Calculated properties

1. bare Co(0001), C atom (bonded to 3 H and Pt; one of 3 alike) of intact adsorbed Pt(MeCp)Me3, coverage 1.19 per nm²: r2SCAN ΔSCF on r2SCAN+rVV10 geometries (remark: not checked against measurements; at best metastable, as a reacted form is lower; the hole is probably overscreened in this small cell; a charge-transfer final state, so the main line may lie higher) core-level C 1s binding-energy shift (relative to C bonded to 3 H and Pt in gaseous Pt(MeCp)Me3, after adding the adsorbate-free surface's work function) 0.06 eV, final-state (screening) part of the C 1s shift (relative to C bonded to 3 H and Pt in gaseous Pt(MeCp)Me3, after adding the adsorbate-free surface's work function) -1.77 eV
2. C2H2(ads) → CHC(ads) + H(ads) on Al/Cu-terminated η2-CuAl(001) in the b < c < a axis setting: harmonic transition-state theory on optB88-vdW//rev-vdW-DF2 (remark: the same calculation in rev-vdW-DF2 missed its lab check on barriers) log10 of the forward rate constant in s⁻¹ (200 °C) -3.2, log10 of the forward rate constant in s⁻¹ (300 °C) -0.3, log10 of the forward rate constant in s⁻¹ (400 °C) 1.6, log10 of the backward rate constant in s⁻¹ (300 °C, per site at unit coverages) 5.5, log10 of the reaction probability per collision from the gas (300 °C) 0.0
3. gaseous GeF4(OMe2), name: (dimethyl ether)tetrafluorogermanium: binary-encounter-Bethe (BEB) theory on Hartree-Fock orbitals with an ωB97M-V threshold (remark: this method missed its lab check) peak total electron-impact ionization cross section 12.4 Å²
4. wurtzite zinc(II) oxide (space group P63mc, no. 186), nitrogen-tin pair (N_{O}–Sn_{Zn}), defect charge +1, Cs point symmetry: RPBE at r2SCAN's lattice mean distance from N to 3 Zn neighbours (for the defect's N) 1.959 Å
5. MgO(111) pre-hydroxylated to 13.1 bridging OH per nm², with 8.7 HCl per nm² subsequently adsorbed, cell area 0.92 nm²: HSE06//r2SCAN+rVV10 (remark: a rebuilt layer, which a real surface needn't reach) highest occupied level of the slab's upper half (relative to vacuum) -7.79 eV
6. amorphous In-Ga-Zn oxide (In:Ga:Zn = 5:1:6), In atom (neighbours O at 2.08, 2.11, 2.24, 2.26, 2.27 and 2.29 Å; nearest metal In at 3.07 Å; 2.6 Å from the defect) at interstitial H (charge +1; as a hydroxyl; nearest metals In at 2.4 Å, Zn at 2.5 Å, In at 2.6 Å, In at 2.7 Å and In at 3.0 Å): HSE06 ΔSCF on r2SCAN geometries (remark: not checked against measurements; a learned potential made the glass; without the cell's charged background, about 0.2 eV higher per unit of positive charge) core-level In 3d binding-energy shift (relative to its element's mean in the defect-free film) 0.31 eV
7. hexagonal vanadium mononitride (space group P-6m2, no. 187), substitutional tin impurity at the nitrogen site: PBEsol on r2SCAN geometries (remark: not checked against measurements) solution energy (against bulk Sn and N2) 12.70 eV
8. hydroxylated α-cristobalite SiO2(101) with 4.9 single silanols per nm², reaction O-Sb(NMe2)2* + H2O → O-Sb(NMe2)(OH)* + HNMe2 (co-reactant's ligand exchange; following O-H* + Sb(NMe2)3 → O-Sb(NMe2)2* + HNMe2; the grafted Sb is bonded to one O of the surface), surface supercell of 1.63 nm²: r2SCAN+rVV10 (remark: the saddle covers only a later part of the step) zero-point correction to the activation barrier (from the adsorbed state) -0.03 eV, zero-point correction to the transition-state energy (relative to the separated reactants) 0.08 eV
9. the reaction Al(CH3CH(CH2)CH3)2* + ZrF4* → Al(CH3CH(CH2)CH3)2F* + ZrF3* on Al-terminated D023-ZrAl3(110): optB88-vdW//rev-vdW-DF2 (remark: the same calculation in rev-vdW-DF2 missed its lab check; the saddle has no imaginary mode on a rigid slab) activation barrier from the separately adsorbed reactants 0.89 eV
10. Al2O3 on Al0.25Ga0.75N(0001), added F atom (bonded to 2 Al at 1.90 to 2.10 Å and 1 Ga at 1.98 Å; 0.8 Å into the amorphous Al2O3 from the interface at the Ga face (0001) of Al0.25Ga0.75N) at an O vacancy with added F (charge +1; 0.8 Å into the amorphous Al2O3 from the interface at the Ga face (0001) of Al0.25Ga0.75N) in a stack: r2SCAN ΔSCF on HSE06 geometries (remark: atoms' shifts narrowly missed their lab check; one small model of the interface; the glass has partly ordered) core-level F 1s binding energy (from the valence band maximum of Al0.25Ga0.75N, calibrated to one measured line) 685.42 eV
11. hydroxylated monoclinic HfO2(-111), with 2.3 terminal OH and 2.3 bridging OH per nm², band of the symmetric Hf-O stretch of OH bonded to two Hf (mixed with the bend of OH bonded to two Hf; Hf-O stretch of OH bonded to two Hf; 2 modes per cell) at the reacting site after the step O-H* + HfBr4 → O-HfBr3* + HBr, 1.3 nm² cell: r2SCAN+rVV10 (remark: such values missed their lab check in r2SCAN+rVV10; the product may have lower forms; less sure, as it couples to atoms that were held) harmonic wavenumber (intensity-weighted mean) 488 cm-1, harmonic wavenumber with D in place of H 438 cm-1
12. aqueous Ge-O scission with H3PO4 as the etching species (Ge(OGeH3)2(OH)-OGeH3 cluster for GeO2), 3 additional explicit water molecules, 1 M etchant, associative mechanism: LC-ωPBE-D3(BJ)/SMD//B3LYP-D4 (remark: this method missed its lab check) Gibbs energy barrier at 25 °C (largest rise from the reactants or any minimum reached first) 38.3 kJ/mol, log10 of the Eyring rate per bond in s⁻¹ (25 °C, 1 mol/L of etchant) 6.1
13. cubic purple gold (space group Fm-3m, no. 225), freestanding 1.04-nm-thick (111)-oriented thin film, 9 atomic planes, both surfaces ending in Al 0.87 Å above the adjacent Au plane as cut: PBEsol + non-self-consistent spin-orbit coupling on rescaled r2SCAN geometries density of states at the Fermi level 0.558 states/(eV atom)
14. beta-gallia, magnesium-tin pair (Mg_{Ga}–Sn_{Ga}), charge +1, spin 1/2, on the Ga site with 6 O at a mean 2.00 Å and the Ga site with 6 O at a mean 2.00 Å, about C1 symmetry, nucleus: O with 2 Ga at 1.81 to 1.82 Å and 1 Mg at 1.98 Å, 2.89 Å from the atom with the most spin: DD-PBE0 on HSE06 geometries isotropic ¹⁷O hyperfine coupling a -5.03 MHz, axial ¹⁷O hyperfine coupling b (A∥ = a + 2b) -4.70 MHz, quadrupole coupling eQVzz/h of ¹⁷O 5.64 MHz, net spin on the atom (in its Voronoi cell) 0.025 electrons
15. Nb adatom on Mg(0001): PBEsol (remark: the same calculation in r2SCAN+rVV10 missed its lab check on metal adatoms) adsorption energy from the free atom (negative if bound) -2.988 eV
16. a-In–Ga–Zn–O with cation ratio In:Ga:Zn = 3:1:1, In atom (bonded to 5 O and 1 H; to 6 O without the defect; 2.12 Å from the defect) at an O vacancy holding one H (charge +1; as H on metal; the missing O was bonded to 2 In and 2 Zn; nearest metals Zn at 1.9 Å, Zn at 1.9 Å, In at 2.1 Å, In at 2.5 Å and Zn at 3.7 Å): LAK on r2SCAN geometries (remark: such values missed their lab check, which had only other elements; a learned potential made the glass) quadrupole coupling C_Q of ¹¹⁵In -202 MHz